N on O's site in amorphous InGaZnO4 of low density (5.24 g/cm³), at an O site originally bonded to Ga at 1.87 Å, In at 2.11 Å, In at 2.15 Å, Fermi level at the conduction band minimum, against ½N2 and ½O2 / DFT (r2SCAN) (remark: a learned potential made the glass; not checked against measurements, and a related check on crystals missed; one site in one model) / E_form, charge state +1: 5.51 eV / E_form, charge state -1: 3.60 eV
Al(CH3)3Cl* on Al/Ir-terminated IrAl(110) / RPBE//rev-vdW-DF2 (remark: the same calculation in rev-vdW-DF2 missed its lab check) / energy of formation from Al(s), CH4(g), HCl(g) and H2(g): 1.32 eV
F interstitial in amorphous In-Ga-O (In:Ga = 1:5), site occupied as fluoride at defect charge -1, F shared by two Ga cations 1.86 and 2.16 Å away, electron chemical potential at the CBM, ½F2 reference state / HISS (remark: a learned potential made the glass; not checked against measurements; one site in one model) / E_form, charge state -1: -3.78 eV
SiF3 adsorbed on Si-terminated TaSi2(10-12) / RPBE//rev-vdW-DF2 (remark: the same calculation in rev-vdW-DF2 missed its lab check) / formation energy referenced to gas-phase HF, SiH4 and H2: -3.61 eV
MoCpCl adsorbed on Mo(110) / RPBE//rev-vdW-DF2 (remark: the same calculation in rev-vdW-DF2 missed its lab check) / energy of formation from Mo(s), CH4(g), HCl(g) and H2(g): 4.68 eV
CHCHC on Ru(10-15) / optB88-vdW//rev-vdW-DF2 (remark: the same calculation in rev-vdW-DF2 missed its lab check) / reaction energy of formation from gaseous CH4 and gaseous H2: 2.18 eV
oxygen interstitial defect in amorphous In-Ga-Zn oxide of metal composition In:Ga:Zn = 1:4:1, at a site where it rests at charge 0 as a peroxide ion, with O bonded to Ga at 1.96 Å, In at 2.28 Å, and O bonded to Ga at 1.97 Å, Ga at 2.11 Å, Fermi level at the conduction band minimum, against ½O2 / DFT (r2SCAN) (remark: a learned potential made the glass; not checked against measurements, and a related check on crystals missed; a single hole may be bound too weakly; one site in one model) / E_form, charge state -1: 0.29 eV
an O vacancy near the interface of SiO2 on 4H-SiC(11-20), 3.9 Å into the amorphous SiO2 from interface 1, at a site bonded to 2 Si, Fermi level at the VBM of 4H-SiC, against O2 molecules / HISS (remark: one site in one model; not converged with the cell's size; not checked against measurements) / E_form(q = +2): 6.11 eV
B2 adsorbed on Ni-terminated δ-Ni2Si(100) (axes b < a < c) / RPBE//rev-vdW-DF2 (remark: the same calculation in rev-vdW-DF2 missed its lab check) / reaction energy of formation from gaseous BH3 and gaseous H2: -0.65 eV
Si(CH3)2(CHCH2) adspecies on the Al termination of CuAl2(001) (theta phase) / rev-vdW-DF2 (remark: this method missed its lab check) / formation energy referenced to gas-phase CH4, SiH4 and H2: 1.62 eV
one Cl atom replacing one O atom in amorphous In-Zn oxide (In:Zn atomic ratio 1:1), Fermi level at the conduction band edge, reference states ½Cl2 and ½O2, oxygen site with original nearest neighbors Zn (1.93 Å) and In (2.11, 2.13, 2.62 Å) / DD-PBE0 (remark: a learned potential made the glass; not checked against measurements; one site in one model; includes a lasting rearrangement of the glass) / E_form, charge state +1: 0.93 eV
one F atom replacing one O atom in amorphous In-Zn oxide (In:Zn atomic ratio 1:3), oxygen position formerly bound to zinc at 1.93, 1.96 and 2.19 Å and indium at 2.17 Å, Fermi level at the bottom of the conduction band, relative to half a molecule each of F2 and O2 / DFT (r2SCAN) (remark: a learned potential made the glass; not checked against measurements; one site in one model; in a larger cell the conduction band may take its electrons) / E_form, charge state -1: 0.76 eV
cyclo-[CCHCHCHCH] on Si-terminated Mo5Si3(110) / rev-vdW-DF2 (remark: this method missed its lab check) / reaction energy of formation from gaseous CH4 and gaseous H2: 5.41 eV
CH3N(C)CH2CHCH2 on Ni(111) / optB88-vdW//rev-vdW-DF2 (remark: the same calculation in rev-vdW-DF2 missed its lab check) / formation energy referenced to gas-phase CH4, NH3 and H2: 4.39 eV
CH3C(O)CHC(CH2)O* on Co/Si-terminated CoSi(100) / RPBE//rev-vdW-DF2 (remark: the same calculation in rev-vdW-DF2 missed its lab check) / formation energy referenced to gas-phase CH4, H2O and H2: 6.19 eV
V_O centre in the near-interface region of Al2O3 on cation-terminated In0.5Ga0.5As(001), 3.3 Å into the amorphous Al2O3 from interface 2, the lower cation-terminated (001) face of In0.5Ga0.5As against Al2O3, at a site bonded to 3 Al, Fermi level at the VBM of In0.5Ga0.5As, against O2 molecules / DFT (r2SCAN) (remark: one site in one model; a nearby site is lower; a lower state of another sort isn't counted; a lower structure may be missing; not checked against measurements) / E_form(q = +2): 5.09 eV
SiI3(ads) on Si-terminated TiSi2(111), C54 phase / RPBE//rev-vdW-DF2 (remark: the same calculation in rev-vdW-DF2 missed its lab check) / formation energy referenced to gas-phase HI, SiH4 and H2: -2.04 eV
CH3CH2CC* on Co/Si-terminated CoSi2(110) / rev-vdW-DF2 (remark: this method missed its lab check) / reaction energy of formation from gaseous CH4 and gaseous H2: 4.04 eV
interstitial H near the interfaces of the Si(001)/SiO2/Hf0.5Zr0.5O2 stack, 1.4 Å into the amorphous Hf0.5Zr0.5O2 from interface 3, the second interface of SiO2 with Hf0.5Zr0.5O2, bonded to 1 O at charge +1, bonded to 1 Hf + 1 Zr at charge -1, Fermi level at the VBM of Si, against H2 molecules / DFT (r2SCAN) (remark: one site in one model; not checked against measurements) / E_form(q = +1): 0.00 eV
Cl-precovered Rh(111) (4.0 Cl per nm²) with adsorbed NH2NH, 1.01 nm² surface supercell / r2SCAN+rVV10//rev-vdW-DF2 (remark: the same calculation in rev-vdW-DF2 missed its lab check on clean surfaces; the slab's lower magnetic state isn't used) / reaction energy of formation from gaseous NH3 and gaseous H2: 0.62 eV / adsorption energy difference from the bare surface (positive if weaker): 0.20 eV
atomic C on Si-terminated IrSi(011) (axes b < a < c) / optB88-vdW//rev-vdW-DF2 (remark: the same calculation in rev-vdW-DF2 missed its lab check) / reaction energy of formation from gaseous CH4 and gaseous H2: 2.98 eV
CCHCHCHC on the Sc/Si-terminated ScSi(010) surface (c < a < b setting) / r2SCAN+rVV10//rev-vdW-DF2 (remark: the same calculation in rev-vdW-DF2 missed its lab check) / reaction energy of formation from gaseous CH4 and gaseous H2: 6.59 eV
interstitial O near the interface of amorphous HfO2 on amorphous InGaZn4O7, 1.2 Å into the amorphous HfO2 from interface 1, bonded to 2 O at charge +2, bonded to 2 Hf + 1 Zn at charge -2, Fermi level at the VBM of amorphous InGaZn4O7, against O2 molecules / DFT (r2SCAN) (remark: one site in one model; its depth differs with its charge; not checked against measurements) / E_form(q = +2): 0.12 eV
one added water molecule (whole or as two hydroxyls) in amorphous In-Zn oxide (In:Zn = 1:5), mean over sites beside voids, Fermi level at the conduction band minimum, against water vapour / DFT (r2SCAN) (remark: a learned potential made the glass; not checked against measurements, and a related check on crystals missed; without dispersion) / formation energy (charge 0, as two hydroxyls): -1.22 eV / formation energy (charge 0, as a whole molecule): -0.30 eV
CCHCHC(C)O on Ir(211) / r2SCAN+rVV10//rev-vdW-DF2 (remark: the same calculation in rev-vdW-DF2 missed its lab check) / formation energy referenced to gas-phase CH4, H2O and H2: 5.50 eV
fluorine-on-oxygen substitutional defect in amorphous indium-gallium-zinc oxide (In:Ga:Zn molar ratio of 5:1:6), Fermi level at the conduction band edge, reference states ½F2 and ½O2, oxygen site with original nearest neighbors Ga (1.87 Å) and Zn (2.02, 2.10, 2.14 Å) / DFT (r2SCAN) (remark: a learned potential made the glass; not checked against measurements; one site in one model; may include the glass's own relaxation) / E_form, charge state +1: -1.59 eV
SiI(ads) on TiSi(210) (Si-term., b < c < a) / optB88-vdW//rev-vdW-DF2 (remark: the same calculation in rev-vdW-DF2 missed its lab check) / formation energy referenced to gas-phase SiH4, HI and H2: -1.29 eV
SiN(CH3)2 adsorbate on a Mo/Si-terminated (110) slab of tetragonal MoSi2 / rev-vdW-DF2 (remark: this method missed its lab check) / formation energy w.r.t. CH4(g) + NH3(g) + SiH4(g) + H2(g): 0.50 eV
interstitial O in amorphous In-Ga-Zn oxide (In:Ga:Zn = 4:1:1), at a site where it rests at charge 0 as a peroxide ion, with O bonded to Zn at 2.04 Å, In at 2.20 Å, In at 2.46 Å, and O bonded to In at 2.10 Å, In at 2.35 Å, Fermi level at the conduction band minimum, against ½O2 / HISS (remark: a learned potential made the glass; not checked against measurements, and a related check on crystals missed; a single hole may be bound too weakly; one site in one model) / E_form, charge state -1: 0.34 eV
N on O's site in amorphous In2O3, at an O site originally bonded to In at 2.06 Å, In at 2.13 Å, In at 2.21 Å, In at 2.44 Å, Fermi level at the conduction band minimum, against ½N2 and ½O2 / HSE06 (relaxed in HSE06) (remark: a learned potential made the glass; not checked against measurements, and a related check on crystals missed; one site in one model) / E_form, charge state +1: 4.93 eV / E_form, charge state 0: 4.90 eV / E_form, charge state -1: 4.23 eV
F on O's site in amorphous In-Zn oxide (In:Zn = 1:2), at an O site originally bonded to Zn at 1.92 Å, Zn at 1.99 Å, Zn at 2.06 Å, In at 2.28 Å, Fermi level at the conduction band minimum, against ½F2 and ½O2 / DD-PBE0 (remark: a learned potential made the glass; not checked against measurements; one site in one model; includes a lasting rearrangement of the glass) / E_form, charge state +1: -1.09 eV
substitutional nitrogen impurity (N_O) in amorphous Ga2O3, on a threefold O site with Ga neighbors at 1.82, 1.84 and 1.89 Å in the pristine host, Fermi energy at the conduction band edge, with respect to ½N2 and ½O2 / HSE06 (relaxed in HSE06) (remark: a learned potential made the glass; not checked against measurements, and a related check on crystals missed; one site in one model) / E_form, charge state +1: 5.69 eV / E_form, charge state 0: 4.71 eV / E_form, charge state -1: 3.23 eV